DFT results

TiCrS$_2$ (No. 164) / DFT-PBE / magnetic moment: 0.76 μB/atom
CrNbO$_4$(100) slab (No. 119), d$_{slab}$ = 5.8 Å / DFT-HSE06 / magnetic moment: 0.50 μB/atom
BaSr$_2$CdFe$_2$O$_6$ (No. 8) / DFT-PBE / magnetic moment: 0.53 μB/atom
MgZnO$_2$, (010)-oriented film, film thickness ca. 11 Å, Miller–Bravais indices {10-10} in the hexagonal parent, Cu substitution at the outermost Mg positions / DFT-PBEsol / magnetic moment: 0.08 μB/atom
MnCoF$_4$, (100)-oriented film, ~10 Å slab cut parallel to {110} of the tetragonal parent structure, with H occupying the outermost F sites / DFT-r2SCAN / magnetic moment: 1.30 μB/atom
MnCoPb(11$\bar{2}$0) slab (No. 194), d$_{slab}$ = 9.0 Å / DFT-PBE / magnetic moment: 1.66 μB/atom
Co$_4$SiGe (No. 11) / DFT-PBEsol / magnetic moment: 0.17 μB/atom
CrF2 (P21/c), (001) surface, 11.8 Å film / DFT-PBEsol / magnetic moment: 1.33 μB/atom